Computed values

PBEsol + non-self-consistent spin-orbit coupling on rescaled r²SCAN geometries predicts that an isolated 1.75 nm thick (0001) slab of MoP (P$\bar{6}$m2, #187) (11 atomic planes, both outermost planes Mo, [11$\bar{2}$0] transport at 300 K) (remark: not checked against measurements) has a ballistic Landauer conductance per width of 13.8 G₀/nm, a ballistic conductance per unit area of 0.614 ×10¹⁵ S/m², a specific ballistic conductance (G/A) divided by its bulk value of 0.978 and a conductivity ratio σ/σ$_{bulk}$ assuming equal, constant relaxation times of 0.618.
PBEsol on rescaled r²SCAN geometries gives an isolated 0.75 nm thick (100) slab of AlRu (Pm$\bar{3}$m, #221) (thickness 5 atomic layers, two Al-terminated surfaces, plus an ordered top-side O adlayer, areal density 5.6 at./nm², T = 300 K, I ∥ [010]) (remark: not checked against measurements) a conductance per unit width in the ballistic limit (Fermi energy shifted by -0.2 eV) of 5.55 G₀/nm, a conductance per unit width in the ballistic limit (Fermi energy shifted by -0.1 eV) of 5.95 G₀/nm, a conductance per unit width in the ballistic limit (Fermi energy shifted by +0.1 eV) of 4.57 G₀/nm and a conductance per unit width in the ballistic limit (Fermi energy shifted by +0.2 eV) of 3.87 G₀/nm.
RPBE on rescaled r²SCAN geometries predicts that an isolated 0.89 nm thick (100) slab of Cu (Fm$\bar{3}$m, #225) (d = 5 ML, current parallel to [011], T = 300 K) (remark: not checked against measurements) has a conductance per unit width in the ballistic limit (Fermi energy shifted by -0.2 eV) of 12.2 G₀/nm, a conductance per unit width in the ballistic limit (Fermi energy shifted by -0.1 eV) of 12.1 G₀/nm, a conductance per unit width in the ballistic limit (Fermi energy shifted by +0.1 eV) of 13.2 G₀/nm and a conductance per unit width in the ballistic limit (Fermi energy shifted by +0.2 eV) of 13.6 G₀/nm.
PBEsol on rescaled r²SCAN geometries predicts that an isolated 4.05 nm thick (110) slab of AlNi (Pm$\bar{3}$m, #221) (d = 20 ML, current parallel to [001], T = 300 K) (remark: not checked against measurements) has a conductance per unit width in the ballistic limit (Fermi energy shifted by -0.2 eV) of 49.9 G₀/nm, a conductance per unit width in the ballistic limit (Fermi energy shifted by -0.1 eV) of 49.2 G₀/nm, a conductance per unit width in the ballistic limit (Fermi energy shifted by +0.1 eV) of 47.2 G₀/nm and a conductance per unit width in the ballistic limit (Fermi energy shifted by +0.2 eV) of 45.9 G₀/nm.